Within ωB97M-V/SMD//B3LYP-D4, the third transition state in the aqueous cleavage of the Si-N bond of SiF2-NH in the ring SiF2NH(SiH2NH)3 (a cluster model of silicon nitride) by HF (3 further explicit waters, etchant at 1 mol/L, associative path; at this point: Si-O forms) is found to have a WBI of the Si–N bond to the leaving group of 0.49, an IAO charge on the central Si atom of 1.91 e, a leaving N atom charge (IAO) of -0.95 e and a WBI of the forming Si–O bond of 0.15. Within r²SCAN + T-matrix, As$_\text{In}$ in InP (charge state +1, 1 unpaired electron) (remark: not checked against measurements; the defect's scattering is probably a little low; a charged defect's resonance can depend on the cell's size; leaves out scattering by the defect's spin or reorientation) is found to have a lowest resonance frequency of phonon scattering from scattering phase shifts, sharp and broad resonances alike of 2.9 THz. cubic NaCl (Fm-3m) ([111] tensile deformation with full transverse and shear relaxation) was studied in DFT (PBEsol) (remark: past the first instability in r2SCAN), where its true stress σ at a tensile strain of 22.5% equals 7.67 GPa, its true stress σ at a tensile strain of 25% equals 8.43 GPa, its true stress σ at a tensile strain of 27.5% equals 9.13 GPa, its true stress σ at a tensile strain of 30% equals 9.75 GPa, its true stress σ at a tensile strain of 32.5% equals 10.3 GPa and its true stress σ at a tensile strain of 35% equals 10.8 GPa. Within HSE06 hybrid DFT, W$_\text{Al}$ in luzonite Ga$_{0.75}$Al$_{0.25}$As (P-43m) (ordered alloy) is found to have a maximum stable charge state, q$_{max}$ of 1 e and a minimum stable charge q$_{min}$ of -1 e. hydrogen interstitial in the subsurface region of Rh(100) (weakest-bound of 6 H_ads per cell (10.4 nm⁻²) taken to its lowest-energy site with depth between 2.15 and 4.3 Å, the rest remaining H_ads) was studied in rev-vdW-DF2, where its smallest of the three hydrogen vibration frequencies in the rigid-lattice approximation equals 587 cm-1, its median of the three hydrogen vibration frequencies in the rigid-lattice approximation equals 632 cm-1 and its highest of the three H normal-mode frequencies in a rigid host equals 643 cm-1. Mn at the Σ9 symmetric tilt boundary with GB plane (221) and tilt axis [1-10] in bcc Mo (most open Mo substitutional site, solute coverage 1/0.89 nm⁻²) was studied in r2SCAN meta-GGA (remark: this method missed its lab check), where its solute segregation energy, referenced to a substitutional site in bulk Mo (negative values favour segregation) equals -0.34 eV. Within r²SCAN+rVV10, the reaction O-H* + Sn(tBu)(NMe2)3 → O-Sn(tBu)(NMe2)2* + HNMe2 (first ligand exchange) on hydroxylated bixbyite In$_{2}$O$_{3}$(111) (3.4 bridging OH nm⁻²) (1.78 nm² supercell) (remark: this method missed its lab check on barriers; the path ends above the lowest product, and the step's own rise may be far lower) is found to have a ΔE‡_overall, largest rise from any state to a subsequent one, desorption step included of 0.84 eV. the reaction SiBr2Cl* → SiBr2* + Cl* on Sc/Si-terminated ScSi(010) (axes c < a < b) was studied in optB88-vdW//rev-vdW-DF2 (remark: not checked against measurements), where its reaction energy at infinite separation of the adsorbed species equals -1.30 eV. Within r²SCAN-D4//rev-vdW-DF2, solid Ti(iPr-amd)(C5Me5)(Et) (molecular crystal, space group P21/c, Z = 8 in the primitive cell) (remark: the same calculation in rev-vdW-DF2 missed its lab check on differences between like compounds) is found to have a magnitude of the static lattice energy (vibrations neglected) of 107.6 kJ/mol, a ΔH$_{sub}$(298 K) estimated as ΔE$_{static}$ − 2RT of 102.7 kJ/mol and a D4 dispersion contribution to the static sublimation energy of 75.1 kJ/mol. the decomposition of surface-bound SiH$_{2}$I$_{2}$ to surface-bound SiH$_{2}$I and I on Si-terminated PtSi(011) (b < a < c) bearing an F precoverage of 5.1 per nm² (supercell area of 1.58 nm²) was studied in optB88-vdW//rev-vdW-DF2 (remark: not checked against measurements; it may split as it lands), where its reaction energy at infinite separation of the adsorbed species equals 0.05 eV. C atoms dispersed at random in the lattice interstices of orthorhombic Ni$_{2}$Si (Pnma) (defect-to-lattice-site ratio 6.2:100) was studied in LDA on PBEsol geometries, where its Fermi-level DOS per atom equals 0.44 states/(eV atom). A Ga atom (bonded to 4 O; 2.66 Å from the defect) at an O vacancy holding two H (charge 0; as two H on metals; the missing O was bonded to 3 Ga; nearest metals Ga at 1.9 Å, Ga at 1.9 Å, Ga at 2.1 Å, Ga at 3.1 Å and Ga at 3.6 Å) in amorphous In-Ga oxide (In:Ga = 1:5) was studied in HSE06 on r²SCAN geometries (remark: such values missed their lab check; a learned potential made the glass), where its ⁷¹Ga quadrupole coupling constant (C_Q) equals -16.1 MHz. The Si$_\text{Zn}$-Na$_\text{Zn}$ associate in ZnO (most stable geometry for each charge state) was studied in r2SCAN meta-GGA (remark: not checked against measurements), where its trace of the relaxation volume tensor for q = +1, E$_{F}$ at the VBM equals 3.4 Å3, its defect relaxation volume in charge state +1 at E$_{F}$ = E$_{CBM}$ equals 5.1 Å3, its dE_f/dε_∥ ((001) biaxial strain, tension positive, charge state +1, E$_{F}$ = E$_{VBM}$) equals -70 meV/%, its rate of change of the formation energy with uniaxial-stress tensile strain along [100], q = +1, Fermi energy at the valence band edge, lowest value over orientations equals -35 meV/% and its max. dE_f/dε over orientations (uniaxial stress ∥ [100], tensile ε > 0, q = +1, E$_{F}$ = E$_{VBM}$) equals -6 meV/%. Vacancy-assisted rhodium migration in cubic TiC (Fm-3m) (on the Ti sublattice, in a pair with one Ti vacancy) was studied in optB86b-vdW on r²SCAN geometries (remark: not checked against measurements), where its impurity–vacancy binding energy (positive if attractive) equals 0.90 eV. The reaction Ge-H* + SiCl4 → Ge-Cl* + SiHCl3 (ligand's swap with surface hydrogen) on Ge(100)-(2×1) with H-Ge-Ge-H surface dimers (1.28 nm² supercell) was studied in ωB97M-V//r²SCAN+rVV10 (remark: not checked against measurements), where its adsorption energy before reaction (negative if bound) equals -0.44 eV, its reaction energy from separated reactants to separated products equals 0.09 eV, its reaction energy ΔE, separated reactants → adsorbed products (before desorption) equals -0.28 eV and its desorption energy of the volatile product equals 0.37 eV. Within DFT-LDA, wurtzite AlN with 25% Dy on the cation sublattice (zero stress, one Al$_{36}$Dy$_{12}$N$_{48}$ SQS supercell, coherent switching path through the planar layered-hexagonal structure) (remark: the same calculation in r2SCAN+rVV10 missed its lab check; real films switch at far lower fields) is found to have a forward intrinsic coercive field (maximum-slope estimate from the switching path) of 24.2 MV/cm and an intrinsic coercive field from the maximum slope of the switching path, backward of 22.3 MV/cm. Within ωB97M-V//ωB97X-D3(BJ), gaseous Mo(N(CH3)2)3(SiHCl2) is found to have a spin multiplicity of the ground state of 1. Within LAK on r²SCAN geometries, a Zn atom (bonded to 4 O; 3.89 Å from the defect) at an O vacancy (charge 0; the missing O was bonded to 2 Ga and 2 Zn; nearest metals Zn at 1.6 Å, Zn at 1.6 Å, Ga at 1.9 Å, Ga at 2.5 Å and Ga at 3.5 Å) in gallium zinc oxide (amorphous, 2 Ga per 1 Zn) (remark: such values missed their lab check; a learned potential made the glass) is found to have a ⁶⁷Zn quadrupolar coupling constant C_Q of 19.1 MHz. a shorted SrNbO$_{3}$(001)/KNbO$_{3}$(001)/SrNbO$_{3}$(001) MFM stack (tetragonal P4mm ferroelectric, NbO$_{2}$ electrode termination) (17 cation planes thick, ending in KO, cubic perovskite SrNbO3 strained to fit the film, started as one domain, polarity named as it started) was studied in r²SCAN+rVV10 (remark: not checked against measurements; the film split into two opposed domains, so its polarization and field are only means; sensitive to the k-mesh; carriers spilled into the film in r2SCAN+rVV10, so barriers and fields reflect a pinned band edge, not the interface; rough, as the potential in the film isn't linear), where its out-of-plane electric field E$_{film}$ (negative if opposed to the polarization P) equals 0.0 MV/cm. Within PBEsol on r²SCAN+rVV10 geometries, a shorted capacitor of wurtzite Al0.67Sc0.33N (0001) between Mo(110) electrodes (8 cation planes thick, ordered alloy with zigzag chains of the rarer cation, bcc Mo strained to fit the film, single domain, with 1/3 O added for each outermost cation at its top interface, polarized toward the top interface) (remark: the same calculation in HSE06 missed its lab check; an interface reacted) is found to have an electron SBH at the interface on the tail side of the polarization vector of 0.75 eV, a conduction-band offset from the electrode Fermi level (P toward the interface) of 0.99 eV, a hole barrier Φ$_{h}$ at the interface with negative bound polarization charge of 2.07 eV and a Schottky barrier for holes Φ$_{Bp}$ (P toward the contact) of 1.83 eV. Within r²SCAN+rVV10, the etch step *Ga + *SbH2 + HBr(g) → *Ga-Br + SbH3(g) (HBr turning SbH2 into SbH3; once the site has reacted with 2 HBr) on clean GaSb(110) surface (cell area 1.58 nm²) (remark: the saddle covers only a later part of the step) is found to have a Ga-Br distance at the transition state (a bond that the reaction forms) of 2.54 Å, a Sb-H distance at the transition state (a bond that the reaction forms) of 2.05 Å, a scissile Br–H bond length in the transition structure of 1.70 Å, a transition-state Sb-Ga bond length, shorter of the two bonds broken of 2.72 Å, a Sb···Ga distance in the TS, longer of the two bonds that break of 3.14 Å and a TS imag. freq. (lower limit) of 330 cm-1. Vacancy-assisted hafnium migration in orthorhombic ZrSi$_{2}$ (Cmcm) (on Zr's site, paired with a Zr vacancy, axes c < a < b) was studied in optB86b-vdW on r²SCAN geometries (remark: not checked against measurements; activation energies built on it missed their lab check), where its activation energy for migration within the (010) plane equals 5.27 eV, its upper limit on the migration energy for diffusion in all three dimensions equals 5.93 eV and its E$_{saddle}$,max (solute hops) − E$_{min}$ (solute–vacancy pair) equals 5.26 eV. Within r²SCAN on HSE06 geometries, the Si$_\text{La}$-N$_\text{O}$ associate in A-La$_{2}$O$_{3}$ (charge +3, spin 1/2, on the O site with 4 La at a mean 2.39 Å, about C1 symmetry, nucleus: La with 7 O at 2.30 to 2.86 Å, 3.63 Å from the atom with the most spin) (remark: the isotropic part lacks core polarization) is found to have a ¹³⁹La isotropic hyperfine coupling constant of 11.2 MHz and an anisotropic ¹³⁹La hyperfine coupling constant b (A∥ = a + 2b) of 3.73 MHz. Within r2SCAN meta-GGA, an O atom (neighbours Ga at 1.82 Å (which has 4 O), Zn at 1.91 Å (4 O), Zn at 1.98 Å (4 O); 3.44 Å from the defect) at an O vacancy holding two H (charge 0; as two H on metals; the missing O was bonded to 2 Ga and 1 Zn; nearest metals Ga at 1.8 Å, Ga at 1.9 Å, Zn at 2.4 Å, Zn at 2.6 Å and Ga at 3.4 Å) in amorphous Ga-Zn oxide (Ga:Zn = 1:1) (remark: such values missed their lab check; a learned potential made the glass; includes a lasting rearrangement of the glass) is found to have a ¹⁷O quadrupole coupling C_Q (eQV_zz/h) of 3.86 MHz and an asymmetry parameter of the nuclear quadrupole interaction of 0.79.